ligand-exchange pathway from ReCl5 + Si2H6 to ReHCl4 + SiH3SiH2Cl in the gas phase by PBE0-D3(BJ)//ωB97X-D3(BJ) (remark: not checked against measurements; strong spin-orbit coupling is left out) -> ΔH‡(298 K) relative to separated reactants on the triplet surface 36.1 kJ mol⁻¹
monoclinic HfO2 [P2_1/c, No. 14], Si substituting for Hf (Si(Hf)), charge -1, spin 1/2, about C1 symmetry, nucleus: O with 3 Hf at 2.05 to 2.15 Å, 2.74 Å from the atom with the most spin by HSE06 -> ¹⁷O isotropic hyperfine coupling constant -30.0 MHz, ¹⁷O dipolar hyperfine coupling T (A∥ = a_iso + 2T) -2.96 MHz, eQV_zz/h at the ¹⁷O nucleus -0.83 MHz, η_Q 0.45, Voronoi spin population of the atom 0.036 electrons, spin-up minus spin-down s occupation in the atom's PAW sphere 0.003 electrons
ZrO2:(La,Nb) in the polar Pca2₁ phase, on 6.25% and 6.25% of cation sites respectively, stress-free, one quasi-random Zr28La2Nb2O64 cell, uniform polarization reversal through the tetragonal structure by r²SCAN+rVV10 (remark: this method missed its lab check; probably an upper bound; real films switch at far lower fields) -> intrinsic E_c from the steepest slope of the path (forward) 7.0 MV/cm, intrinsic coercive field from the maximum slope of the switching path, backward 7.7 MV/cm
P solute at the Σ9(114)[1-10] STGB in fcc Rh, most stable interstitial site, one solute atom per 1.23 nm² by r2SCAN (remark: this method missed its lab check) -> E_seg vs. substitutional solute in bulk Rh (E_seg < 0: segregation favored) -0.60 eV